Task: estimate the LDA result for a SrTiO3/CaTiO3 superlattice (perovskite structure, (111) orientation) (alternating 1 and 1 cation planes, zero stress) (remark: not checked against measurements).
Answer: formation energy relative to 0.5 perovskite SrTiO3 + 0.5 perovskite CaTiO3 67.8 meV per formula unit